At the r2SCAN on HSE06 geometries level, a complex of the H interstitial and Ca replacing Ga (H_i–Ca_Ga) in gallium nitride (charge +1, spin 1/2, about C1 symmetry, nucleus: Ga with 4 N at 1.93 to 1.95 Å, 4.69 Å from the atom with the most spin) (remark: the isotropic part lacks core polarization; in a test radical the isotropic part was over 25% off the all-electron value) shows an isotropic hf interaction constant a of ⁶⁹Ga of -23.9 MHz and a Ga-69 dipolar hyperfine constant A_dip (A∥ = A_iso + 2A_dip) of 3.08 MHz.
At the r2SCAN+rVV10 level, the reaction Zn-O + HCl → Zn-Cl + H-O of one molecule with one Zn-O bond in vitreous ZnSnO3 (averaged over 2 representative bonds) (remark: this method missed its lab check on reaction energies; a learned potential made the glass; the search is unsure in glasses with a metal; many such bonds gave no path; at some sites the attacked bond doesn't fully break; at some sites the energy may include a settling of the glass) shows a ΔE_rxn (vs. free molecule + empty glass, negative = favourable) of 0.54 eV.
At the r2SCAN+rVV10 level, (Sc_Mg)_1(N_O)_1 in rock-salt MgO, 16-f.u. cell (minimum-energy configuration among those sampled, fully optimized, I4mm symmetry, a ≤ b ≤ c in pseudocubic notation) (remark: this method missed its lab check) shows a frequency of the soft mode polarized along a of 395 cm^-1, a soft-mode frequency (E ∥ b) of 395 cm^-1, a soft-mode frequency along the c axis of 370 cm^-1, a relative contribution of the soft mode to the lattice dielectric constant along a of 0.52, a fraction of the b-axis ionic permittivity due to the soft mode of 0.52 and a fraction of the c-axis ionic permittivity due to the soft mode of 0.28.
According to HSE06 (relaxed in HSE06) + transition-state theory with r2SCAN prefactors, H interstitial in amorphous In-Sn-O (In:Sn = 9:1) (structure 4, 153 atoms per cell) (remark: a learned potential made the glass; the activation energy is too high, to judge by measurements on In-Ga-Zn oxides) has a log10 of the defect diffusion coefficient in cm²/s for charge state +1 at 100 °C of -15.6, a log10 of the defect diffusion coefficient in cm²/s for charge state +1 at 200 °C of -12.8, a log10 of the defect diffusion coefficient in cm²/s for charge state +1 at 300 °C of -11.0 and a log10 of the defect diffusion coefficient in cm²/s for charge state +1 at 400 °C of -9.7.
According to rev-vdW-DF2, CH3 adsorbed on the mixed aluminum/cobalt-terminated (110) face of CoAl already covered with 4.4 AlCl species per square nanometer (slab area 0.91 × 10⁻¹⁴ cm² per cell) has a total net Bader charge summed over the adsorbate atoms of -0.55 e, an adsorption-induced work function change of -0.21 eV and a highest-frequency harmonic mode of the adsorbate of 2865 cm^-1.
At the r2SCAN on r2SCAN+rVV10 geometries level, an N atom (bonded to 2 H and N) of intact adsorbed N2H4 on unpassivated germanium (100) in the p(2×2) tilted-dimer structure (adsorbate coverage of 0.78 per nm²) shows a ground-state Bader charge of N of -0.73 e.
At the r2SCAN+rVV10 level, a shorted capacitor of polar (Pca21) Hf0.5Zr0.5O2 (111) between Ru(0001) electrodes (6 cation planes thick, ordered alloy, hcp Ru strained to fit the film, abrupt single-domain model, polarization counted from cubic fluorite, with Mo in place of all the outermost cations and 1 O added for each outermost cation at its top interface) (remark: not checked against measurements; rough, as the potential in the film isn't linear) shows an up-minus-down polarization difference in n-type SBH, averaged over both electrodes of -0.14 eV.
At the DD-r2SCAN level, a complex of a N self-interstitial and Y replacing Al (N_i–Y_Al) in aluminum nitride (most stable geometry for each charge state) (remark: not checked against measurements) shows an Ω_rel at q = 0 of 21.6 Å3, a strain derivative of the formation energy in charge state 0 under tensile biaxial strain in the (001) plane of -638 meV/%, a strain sensitivity of the defect formation energy under [100] uniaxial tensile stress, signed minimum over orientations (q = 0) of -241 meV/% and a highest slope of formation energy vs. tensile strain among defect orientations, uniaxial stress along [100], charge 0 of -220 meV/%.
At the r2SCAN level, B substituting for Si at the metastable form of the coincidence interface of Si-terminated NiSi2(111) with O-terminated α-quartz SiO2(0001) (substituting on the most compressed Si site, one solute atom per 0.88 nm², matched at 7:4 surface cells, rotated by 19.1°, SiO2 strained by 2.4% and 2.4%) (remark: not checked against measurements; an idealized interface, with no sites tried inside the SiO2; the partner has distorted; the clean interface may be only metastable) shows a solute binding energy relative to a substitutional site in bulk NiSi2, negative if bound of -0.64 eV.
At the r2SCAN level, an O atom (bonded to 1 In, 1 Ga and 2 Zn at 1.95 to 2.10 Å) in a-In–Ga–Zn–O with cation ratio In:Ga:Zn = 2:1:2 (quenched sample no. 7, free of defects) (remark: such values missed their lab check; a learned potential made the glass) shows a ¹⁷O quadrupole coupling C_Q (eQV_zz/h) of 2.38 MHz and an EFG asymmetry parameter η of 0.41.
At the RPBE//rev-vdW-DF2 level, atomic H adsorbed on Al/Ir-terminated IrAl(110) precovered with 7.8 CH3 per nm² (1.02 nm² cell) (remark: the same calculation in rev-vdW-DF2 missed its lab check on clean surfaces) shows an E_f [reference species: H2(g)] of -0.22 eV and an E_ads − E_ads(clean surface), positive if weaker of 0.30 eV.
At the HSE06-D3(BJ)//r2SCAN+rVV10 level, the etch step (*Si)CH3 → *SiH + CH2(g) (CH2 leaving; once the site has reacted with 2 H2) on 4H-SiC(000-1), with one H on each top C atom (0.98 nm² cell) (remark: r2SCAN+rVV10 missed its lab check on desorption; may include the relief of strain in an etched pit; on the hexagonally stacked one of this polytype's two terraces) shows a net energy change of the reaction ending in isolated products of 4.54 eV.
According to HSE06, an O vacancy whose neighbors include 2 N in place of 2 O, near the interface of a-Al2O3 on a-InGaZn4O7 (at a depth of 0.1 Å in amorphous Al2O3 from interface 1) (remark: one site in one model; involves a charge at which two N have bonded as N2 or its anion) has a M_tot (spin) for charge state +6 of 0.00 μB.
According to RPBE, diffusion of the interstitial N along the coincidence interface of NiAl(110) with Ta-terminated WC-type TaN(0001) (matched at 13:20 surface cells, rotated by 16.1°, TaN strained by 1.5% and -0.6%) (remark: the same calculation in r2SCAN missed its lab check; an idealized interface) has a migration barrier along [001] of 1.73 eV, a migration barrier along [1-10] of 1.73 eV, an excess migration barrier over bulk for the easiest direction of 1.33 eV and a migration barrier in the easiest direction minus the bulk's, plus the segregation energy of -1.30 eV.
According to r2SCAN+rVV10, α-In2Se3-prototype monolayer AlGaSe2Te (top to bottom Se-Ga-Te-Al-Se) (relaxation started from the polar configuration with the tetrahedral metal site below the octahedral one) (remark: not checked against measurements; rough, as the gap is nearly or fully closed; the polar form is unstable; another form is lower than the polar one) has an Al–Se separation, Al with coordination 4 of 2.47 angstrom, an Al–Te separation, Al with coordination 4 of 2.52 angstrom, a Ga–Se separation, Ga with coordination 6 of 2.53 angstrom and a Ga–Te separation, Ga with coordination 6 of 2.86 angstrom.
At the r2SCAN level, antipolar Pbca-Hf0.25Zr0.75O2 with 3.12% of the host cations replaced by barium and 1.56% of the oxygen sites left vacant to compensate (zero pressure, one Zr24Hf7BaO63 SQS) (remark: not checked against measurements) shows an energy above the polar orthorhombic phase (Pca2_1) of -12.4 meV per formula unit.